Calculated properties

## Ba2Au4Zn3Ga (space group P-4m2), neutral vacancy on the gold sublattice (V_Au) (site 1 of 3), 30-atom cell, from the pure elements
DFT-r2SCAN results
formation energy: 1.04 eV

## CsUAuSe3 (space group Cmcm), (110) surface, 4.0 Å film
DFT-PBEsol results
ionization potential: 3.59 eV

## CaAgCuSi2 (space group I-4m2), (100) surface, 4.1 Å film
AM05 results
surface energy: 1.25 J/m2

## ordered Ga0.4Al0.6As0.4Sb0.6 (space group R3m), (11-20) surface, 6.3 Å film
DFT-PBEsol results
electron affinity: 4.93 eV

## Nb5W4Mo (space group P4/mmm), (101) surface, 9.4 Å film
DFT-r2SCAN results
work function: 3.89 eV

## ZrIrGa2 (space group Cmcm), neutral gallium-on-iridium antisite (Ga_Ir), 32-atom cell
r2SCAN+SOC results
density of states within about 0.4 eV of the Fermi level: 0.296 states/eV per atom

## SrCaNF (space group R3m), (11-20) surface, 7.2 Å film
DFT-PBEsol results
computed smallest direct gap: 0.806 eV

## HfTa2C2 (space group Immm), (010) surface, 8.6 Å film
vdW-DF3-opt1 results
remark: doubtful: it includes the strain energy of another functional's geometry
surface energy: 2.50 J/m2

## Mn3Ga2Al (space group Cmmm)
HISS results
computed band gap: 0.00 eV

## NaAlAsO4F (space group C2/c), (010) surface, 8.5 Å film
N12-SX results
ionization potential: 5.20 eV

## ordered Pb4MgTe2.5S0.5Se2 (space group Amm2)
DFT-PBEsol results
volume: 29.7 Å³/atom

## In7As5Sb2 (space group Immm), neutral vacancy on the antimony sublattice (V_Sb), 28-atom cell, from the pure elements
r2SCAN+SOC results
remark: doubtful: it includes the strain energy of another functional's geometry
formation energy: 0.15 eV

## Bi3InSe6 (space group P21/m), substitutional bromine on the selenium site (Br_Se) (site 2 of 6), 1 in 24
PET-OMat-S (machine-learned potential) results
substitution energy: -0.73 eV

## ordered ZnSnP0.5As1.5 (space group C2)
DFT-r2SCAN results
lattice constant a: 13.01 Å
lattice constant b: 5.818 Å
lattice constant c: 5.799 Å

## Ni2Cu7 (space group P-62m), substitutional palladium on the copper site (Pd_Cu) (13-fold site), 7.14% Pd
MS0 results
density of states within about 0.4 eV of the Fermi level: 0.628 states/eV per atom

## TaNb5As3P3 (space group Imm2), neutral vacancy on the tantalum sublattice (V_Ta), 48-atom cell
DFT-r2SCAN results
density of states within about 0.4 eV of the Fermi level: 0.362 states/eV per atom